Computed values

[GGA-PBEsol] tetragonal VZnHgGa (I4/mmm, no. 139): B_0 = 127 GPa